- H adatom on clean Mo(110), adsorbate loading of 0.89 per nm²: r²SCAN+rVV10 (remark: this method missed its lab check) E_slab+ads − E_slab − E_ads,free -3.15 eV, adsorption energy with respect to 1/2 H2(g) -0.81 eV
- MoO2Cl* on Si-terminated tetragonal MoSi2(112) with O* preadsorbed at 12.1 nm⁻², slab cell with a surface area of 1.24 nm²: r²SCAN+rVV10//rev-vdW-DF2 (remark: the same calculation in rev-vdW-DF2 missed its lab check on clean surfaces; the surface itself rearranges; the layer rearranges into a higher form than its reference, and a lower one may exist; the layer has a lower arrangement that the search missed; may include a further rebuilding of the surface) chemisorption or physisorption energy (negative if bound) -2.76 eV, adsorption energy relative to that on the clean surface (positive = destabilized) 2.42 eV
- SnEt4 adsorbed on hydroxylated α-Al2O3(0001), with 15.3 bridging OH per nm², molecular adsorbate, areal density 0.73 nm⁻²: r²SCAN+rVV10 (remark: not checked against measurements) E_slab+ads − E_slab − E_ads,free -0.78 eV
- NEt3 adsorbed on bare Ru(0001), coverage 0.99 per nm², intact: r²SCAN+rVV10 (remark: this method missed its lab check) E_slab+ads − E_slab − E_ads,free -1.55 eV
- H2 on H/Rh(211) at an H precoverage of 15.0 atoms/nm², slab cell with a surface area of 1.07 nm²: r²SCAN+rVV10//rev-vdW-DF2 (remark: the same calculation in rev-vdW-DF2 missed its lab check on clean surfaces; a pose with a barely broken bond is lower; an adsorbed state may be short-lived; only a state on top of the layer, and a chemisorbed one may have been missed; it may split as it lands; the slab's lower magnetic state isn't used) chemisorption or physisorption energy (negative if bound) -0.06 eV
- NH3 adsorbate on the clean (0001) surface of cobalt, molecular adsorbate, areal density 1.19 nm⁻²: vdW-DF2 (remark: the same calculation in r2SCAN+rVV10 missed its lab check) E_slab+ads − E_slab − E_ads,free -0.64 eV
- BuSH adsorbed on amorphous Si3N4 with 4.3 NH2 and 4.3 NH per nm², coverage 0.86 per nm², intact: rev-vdW-DF2//r²SCAN+rVV10 (remark: not checked against measurements; one small patch, and a learned potential made the glass; the surface is metastable, as it has a lower form) E_slab+ads − E_slab − E_ads,free -0.71 eV
- SiMe3Cl adsorbed on bare wurtzite ZnO(10-10), coverage 0.75 per nm², intact: HSE06-D3//r²SCAN+rVV10 (remark: not checked against measurements; at best metastable, as a reacted form is lower in r2SCAN+rVV10) E_slab+ads − E_slab − E_ads,free -1.00 eV
- SiHCl3/Si(100)-(2×1) with NH2 and H on opposite ends of each dimer and every NH2 on the same side of the row, molecular adsorbate, areal density 0.85 nm⁻²: ωB97M-V//r²SCAN+rVV10 (remark: not checked against measurements; distant slab atoms move, so it may depend on the cell's size) E_slab+ads − E_slab − E_ads,free -0.52 eV
- Ir(CH2CHCH2)3/IrAl(110) with mixed Al/Ir termination: optB88-vdW//rev-vdW-DF2 (remark: the same calculation in rev-vdW-DF2 missed its lab check) chemisorption or physisorption energy (negative if bound) -0.77 eV, E_form (ref. Ir(s), CH4(g), H2(g)) 9.92 eV
- TiF4/a-SiO2 with 4.1 surface OH groups per nm², molecular adsorbate, areal density 0.69 nm⁻²: r²SCAN+rVV10 (remark: this method missed its lab check; one small patch, and a learned potential made the glass; the surface is metastable, as it has a lower form) E_slab+ads − E_slab − E_ads,free -1.15 eV
- CO adsorbed on Ir(111) precovered with 4.8 CH3C per nm², 1.03 nm² cell: optB88-vdW//rev-vdW-DF2 (remark: the same calculation in rev-vdW-DF2 missed its lab check on clean surfaces) chemisorption or physisorption energy (negative if bound) -2.00 eV, adsorption energy relative to that on the clean surface (positive = destabilized) 0.13 eV
- Al(C2H5)3 adsorbed on Al/Sc-terminated Al3Sc(111): rev-vdW-DF2 (remark: this method missed its lab check) chemisorption or physisorption energy (negative if bound) -1.43 eV, E_form (ref. Al(s), CH4(g), H2(g)) 2.98 eV
- clean c-TaN(100) substrate, distorted, after CH4 adsorption, molecular adsorbate, areal density 0.65 nm⁻²: RPA@PBEsol//r²SCAN+rVV10 (remark: not checked against measurements; the thin slab distorts; the surface is metastable, as it has a lower form) E_slab+ads − E_slab − E_ads,free -0.10 eV
- AlCl2F/NiAl(110) with mixed Al/Ni termination: r²SCAN+rVV10//rev-vdW-DF2 (remark: the same calculation in rev-vdW-DF2 missed its lab check) chemisorption or physisorption energy (negative if bound) -2.00 eV, E_form using solid Al and HCl, HF and H2 gases as references -5.35 eV
- O2 adsorbed on the Al-terminated (110) surface of γ-TiAl: rev-vdW-DF2 (remark: this method missed its lab check; a stray imaginary mode, so a lower structure may lie near; some starts fell apart, so it may be short-lived) chemisorption or physisorption energy (negative if bound) -2.00 eV, formation energy referenced to gas-phase H2O and H2 2.85 eV
- SiMe3(NMe2) adsorbed on bare MgO(100), molecular adsorbate, areal density 0.71 nm⁻²: r²SCAN+rVV10 (remark: not checked against measurements) E_slab+ads − E_slab − E_ads,free -0.87 eV
- SiH4 adsorbed on NH2/NH3-terminated GaN(0001), 3 NH2 and 1 NH3 per 4 top Ga atoms, molecular adsorbate, areal density 0.95 nm⁻²: HSE06-D3//r²SCAN+rVV10 (remark: not checked against measurements; the slab has an unscreened polarization field) E_slab+ads − E_slab − E_ads,free -0.26 eV
- InMe3 adsorbed on a free monolayer of WSe2, coverage 0.66 per nm², intact: r²SCAN+rVV10 (remark: not checked against measurements) E_slab+ads − E_slab − E_ads,free -0.57 eV
- SiH2(NEt2)2 adsorbed on bare Ge(100), with buckled dimers (p(2×2)), coverage 0.39 per nm², intact: HSE06-D3//r²SCAN+rVV10 (remark: the same calculation in r2SCAN+rVV10 missed its lab check) E_slab+ads − E_slab − E_ads,free -1.69 eV
- Pt(MeCp)Me3 adsorbed on bare bixbyite In2O3(111), molecular adsorbate, areal density 0.56 nm⁻²: r²SCAN+rVV10 (remark: not checked against measurements) E_slab+ads − E_slab − E_ads,free -1.29 eV
- Si2H6* on Si-terminated C54-TiSi2(111) with 4.4 preadsorbed CH3CH(CH3)O* per nm², slab cell with a surface area of 1.36 nm²: r²SCAN+rVV10//rev-vdW-DF2 (remark: the same calculation in rev-vdW-DF2 missed its lab check on clean surfaces; the surface itself rearranges; the layer rearranges into a lower form than its reference; an adsorbed state may be short-lived; the search may have missed a lower arrangement of the layer) chemisorption or physisorption energy (negative if bound) -0.23 eV
- H2O adsorbed on bare monoclinic WO3(001), coverage 0.92 per nm², intact: ωB97M-V//r²SCAN+rVV10 E_slab+ads − E_slab − E_ads,free -1.17 eV
- Zr(NMe2)4 adsorbed on a free monolayer of MoS2, coverage 0.72 per nm², intact: HSE06-D3//r²SCAN+rVV10 (remark: not checked against measurements) E_slab+ads − E_slab − E_ads,free -1.18 eV